Relaxed structures from a DFT study of an extra Br atom in amorphous Ta36Si14N50

They can include metastable forms, forms that only their symmetry keeps from distorting, and reference structures, such as a clean host or a free molecule. Many lattices were held, and may come from another functional. Learned potentials proposed many of the starting structures, and made any amorphous part.

A cell of the glass after its guest was taken out (56 N, 16 Si and 40 Ta atoms), relaxed in r2SCAN:
112
Lattice="10.9999 0.1486 -0.1137 0.1466 11.0751 -0.1838 -0.1111 -0.1854 11.3589" pbc="T T T"
N 8.3 5.934 -0.122
N 5.05 2.072 0.121
N 7.643 0.769 0.156
Si 10.292 2.632 0.206
Si 2.205 3.835 0.346
N 4.554 5.157 0.287
N 9.559 9.617 0.31
N 0.966 2.64 0.432
N 1.57 5.419 0.358
Ta 8.775 7.883 0.64
Ta 0.524 8.816 0.627
Ta 5.84 9.01 0.641
N 2.832 0.486 0.995
Si 6.287 1.268 1.041
Ta 8.178 4.219 1.127
Ta 3.487 6.844 1.076
Ta 9.473 0.285 1.345
N 4.113 8.679 1.52
N 9.403 2.502 1.653
Ta 5.069 3.971 1.746
N 1.71 7.71 1.826
N 5.699 10.986 1.795
N 3.012 3.468 1.896
N 9.767 4.938 1.924
N 6.694 5.377 1.919
N 6.744 2.681 2.032
Ta 0.32 6.052 2.048
N 7.329 8.552 1.989
N 9.921 7.68 2.331
Ta 3.717 10.397 2.433
Ta 1.671 2.006 2.453
Si 0.549 10.462 2.804
N 8.058 0.396 2.872
Ta 10.348 3.456 3.232
Ta 6.886 6.974 3.223
N 1.886 0.228 3.422
Si 4.444 5.94 3.373
Si 7.372 1.955 3.522
Ta 6.655 10.311 3.558
Ta 2.556 4.249 3.936
Ta 2.201 7.189 3.873
N 2.996 9.059 4.012
Ta 9.964 8.022 4.233
N 5.976 8.452 4.218
N 4.655 10.857 4.222
N 1.074 2.702 4.349
Ta 9.33 0.084 4.438
N 8.882 2.388 4.381
N 0.105 9.741 4.397
N 3.821 2.47 4.533
Si 0.242 5.6 4.611
N 8.197 6.791 4.74
N 8.424 9.582 4.702
Ta 5.589 1.409 5.232
Ta 2.799 0.679 5.306
Si 6.099 4.226 5.445
Ta 4.402 8.928 5.502
Ta 4.106 6.022 5.796
Ta 1.497 9.239 5.763
Ta 7.318 8.269 6.008
N 2.71 7.576 6.064
Si 8.756 2.375 6.172
N 6.05 10.29 6.233
Ta 0.846 3.554 6.277
Ta 9.27 5.756 6.324
N 9.725 0.846 6.37
N 2.581 4.761 6.373
Ta 3.934 3.229 6.477
N 9.808 3.7 6.621
N 7.382 4.591 6.583
N 5.468 7.388 6.633
N 2.181 2.005 6.72
N 3.17 10.328 6.663
Ta 7.816 11.039 6.861
Ta 1.318 6.384 7.061
N 0.347 9.501 7.429
N 8.001 7.045 7.56
Ta 6.575 2.743 7.733
N 10.454 6.89 7.671
Si 10.513 0.155 7.799
Ta 4.757 0.34 7.81
Ta 6.262 5.868 7.819
Ta 9.392 8.645 7.888
N 4.446 2.405 8.317
N 9.216 10.726 8.44
N 0.795 3.484 8.466
N 6.645 0.752 8.614
Ta 9.926 3.787 8.662
Ta 2.132 9.809 8.722
N 0.787 0.653 8.845
Ta 2.237 2.121 8.782
N 3.629 8.431 9.018
N 1.823 6.322 9.057
N 4.721 5.715 9.218
Si 5.122 9.323 9.169
Ta 9.02 6.297 9.327
N 3.071 0.411 9.646
Si 7.477 4.058 9.678
Si 3.407 6.848 9.708
Si 7.085 8.154 9.748
Ta 8.237 1.166 9.839
Ta 4.848 3.7 9.98
N 2.892 3.296 10.255
Si 0.632 5.804 10.254
N 1.237 9.286 10.351
N 8.968 3.207 10.544
N 5.111 10.193 10.693
N 10.098 0.871 10.867
Ta 1.086 0.259 11.047
Ta 6.163 6.004 11.002
N 10.534 7.068 10.969
Si 3.961 0.488 11.135

A cell of the glass with one added Br atom (1 Br, 56 N, 16 Si and 40 Ta atoms), relaxed in r2SCAN:
113
Lattice="10.9999 0.1486 -0.1137 0.1466 11.0751 -0.1838 -0.1111 -0.1854 11.3589" pbc="T T T"
N 8.359 6.051 -0.053
Si 10.193 2.519 0.004
N 5.052 2.125 0.225
N 0.889 2.576 0.339
N 9.655 9.633 0.316
N 7.631 0.486 0.355
Si 2.1 3.822 0.36
N 4.571 5.162 0.389
N 1.442 5.387 0.398
Ta 0.582 8.775 0.615
Ta 5.847 9.096 0.713
Ta 8.705 7.833 0.85
N 2.802 0.51 1.088
Si 6.31 1.269 1.089
Ta 8.245 4.24 1.081
Ta 3.548 6.867 1.178
Ta 9.556 0.353 1.541
N 9.391 2.471 1.523
N 4.137 8.704 1.616
Ta 5.056 3.889 1.781
N 5.64 11.074 1.841
N 2.945 3.445 1.888
N 6.671 5.284 1.87
N 1.745 7.677 1.858
N 9.766 4.932 1.979
N 6.803 2.657 2.055
Ta 0.317 6.061 2.103
N 7.343 8.864 2.098
Ta 1.622 1.933 2.406
N 9.999 7.715 2.372
Ta 3.717 10.406 2.509
Si 0.618 10.377 2.829
N 8.126 0.378 2.968
Ta 6.909 6.997 2.967
Ta 10.401 3.397 3.16
N 1.891 0.205 3.497
Si 4.528 5.851 3.498
Ta 6.645 10.263 3.478
Si 7.41 1.94 3.556
Ta 2.476 4.237 3.88
Ta 2.26 7.158 3.867
N 2.986 9.025 4.067
N 5.955 8.479 4.231
N 8.982 2.338 4.324
N 4.674 10.903 4.266
Ta 9.578 11.096 4.299
N 1.13 2.586 4.356
Ta 10 7.952 4.41
N 0.177 9.63 4.376
N 8.165 6.703 4.549
N 3.878 2.482 4.603
Si 0.232 5.517 4.623
N 8.407 9.568 4.76
Ta 2.761 0.91 5.246
Ta 5.629 1.435 5.34
Si 5.976 4.255 5.278
Ta 4.453 9.007 5.493
Ta 1.487 9.103 5.825
Ta 4.032 6.073 5.9
Ta 7.341 8.081 5.862
Si 8.988 2.322 6.047
N 2.685 7.561 6.109
Ta 0.798 3.505 6.244
Ta 9.122 5.678 6.197
N 9.976 0.91 6.384
N 2.499 4.754 6.361
N 5.961 10.523 6.436
N 7.425 1.774 6.465
Ta 3.895 3.31 6.535
N 7.194 4.682 6.482
N 5.444 7.436 6.618
N 3.043 10.411 6.574
Ta 7.964 10.751 6.555
N 9.73 3.714 6.692
N 2.128 2.026 6.79
Ta 1.268 6.306 7.097
Ta 9.86 8.348 7.352
N 8.029 7.041 7.499
N 0.515 9.564 7.545
Ta 6.375 3.026 7.71
N 10.389 6.387 7.749
Ta 4.414 0.399 7.798
Si 10.527 0.143 7.852
Ta 6.211 5.969 7.886
N 9.22 10.392 8.188
N 4.332 2.508 8.371
N 0.815 3.654 8.46
Ta 2.203 9.895 8.746
Ta 2.122 2.224 8.835
Ta 9.97 4.108 8.771
N 0.659 0.781 8.954
N 3.564 8.418 9.034
Br 6.612 0.862 9.148
N 1.772 6.342 9.103
Si 4.984 9.386 9.198
N 4.707 5.856 9.359
Ta 8.915 6.49 9.383
Si 7.435 4.161 9.656
N 2.962 0.558 9.779
Si 3.313 6.899 9.816
Si 6.967 8.256 9.838
Ta 4.77 3.869 9.96
Ta 8.61 10.363 10.218
N 2.86 3.393 10.294
Si 0.586 5.837 10.3
N 1.312 9.305 10.386
N 9.11 3.435 10.474
N 4.955 10.205 10.741
N 10.03 0.686 10.874
N 10.508 7.176 10.887
Ta 1.075 0.243 11.087
Si 3.917 0.554 11.23
Ta 6.188 6.065 11.168

A cell of the glass after its guest was taken out (56 N, 16 Si and 40 Ta atoms), relaxed in r2SCAN:
112
Lattice="10.9999 0.1486 -0.1137 0.1466 11.0751 -0.1838 -0.1111 -0.1854 11.3589" pbc="T T T"
Ta 6.291 6.227 -0.162
N 8.367 5.999 -0.088
Si 10.198 2.499 -0.027
N 7.544 0.553 0.115
N 5.041 2.177 0.199
N 0.918 2.558 0.186
Si 2.165 3.805 0.334
N 9.638 9.655 0.277
N 1.45 5.343 0.418
N 4.565 5.141 0.466
Ta 0.538 8.729 0.614
Ta 8.656 7.846 0.716
Ta 5.856 9.158 0.659
Si 6.292 1.282 1.013
N 2.81 0.482 1.054
Ta 8.248 4.188 1.11
Ta 3.591 6.866 1.234
Ta 9.628 0.324 1.546
N 9.433 2.418 1.526
N 4.204 8.709 1.64
N 1.755 7.685 1.846
N 5.668 11.079 1.808
N 2.959 3.388 1.874
Ta 5.078 3.897 1.86
N 6.717 5.267 1.89
N 6.837 2.605 2.043
N 9.776 4.868 2.018
Ta 0.292 6.013 2.046
N 7.373 8.87 2.04
N 9.981 7.666 2.259
Ta 1.67 1.865 2.359
Ta 3.76 10.403 2.541
Ta 6.887 7.049 2.947
Si 0.633 10.346 2.857
N 8.188 0.276 2.98
Ta 10.452 3.326 3.161
Ta 6.674 10.271 3.44
N 1.914 0.151 3.505
Si 7.447 1.867 3.548
Si 4.516 5.861 3.565
Ta 2.228 7.162 3.808
Ta 2.46 4.227 3.9
N 5.954 8.43 4.16
N 3.11 8.955 4.197
N 4.698 11.049 4.245
N 8.984 2.288 4.339
N 1.22 2.484 4.327
Ta 9.944 7.882 4.266
N 8.153 6.603 4.449
N 0.222 9.524 4.356
Ta 9.612 11.022 4.37
Si 0.252 5.491 4.61
N 3.907 2.575 4.663
Ta 2.738 1.072 5.225
Si 5.919 4.291 5.224
N 8.746 9.325 5.248
Ta 5.619 1.553 5.319
Ta 4.755 9.329 5.516
Ta 7.206 7.896 5.836
Ta 1.607 9.059 5.783
Ta 3.932 6.126 5.943
Si 9.035 2.269 6.063
N 2.477 4.617 6.129
Ta 9.101 5.675 6.144
Ta 0.795 3.397 6.16
N 2.283 7.277 6.243
N 10.191 0.973 6.281
N 7.152 4.785 6.388
N 2.959 10.377 6.544
Ta 7.658 10.667 6.48
N 7.499 1.735 6.641
N 5.328 7.463 6.647
Ta 4.039 3.379 6.737
N 9.728 3.706 6.713
N 5.735 10.96 6.651
N 2.312 1.997 7.058
Ta 9.663 8.423 7.171
Ta 1.287 5.95 7.407
N 8.017 6.943 7.506
N 0.409 9.489 7.465
N 10.393 6.564 7.637
Ta 6.588 3.199 7.688
Si 10.437 0.095 7.767
Ta 4.044 0.618 7.812
Ta 6.144 6.008 7.983
N 9.029 10.538 8.085
N 0.964 4.064 8.249
N 4.808 2.447 8.483
Ta 2.121 9.856 8.69
Ta 10.044 4.067 8.783
N 0.52 0.683 8.957
Ta 1.696 2.324 8.964
N 3.57 8.501 9.08
Si 4.975 9.53 9.182
N 1.809 6.412 9.281
Ta 8.943 6.471 9.337
N 4.708 5.888 9.465
N 2.869 0.614 9.726
Si 7.526 4.182 9.748
Si 6.947 8.246 9.815
Si 3.363 6.983 9.917
Ta 4.863 3.834 10.007
N 2.883 3.371 10.227
Ta 8.592 10.369 10.159
Si 0.58 5.824 10.361
N 1.245 9.298 10.389
N 9.107 3.433 10.512
N 4.981 10.329 10.71
N 10.033 0.653 10.886
N 10.483 7.161 10.876
Ta 1.072 0.218 11.05
Si 3.879 0.631 11.169
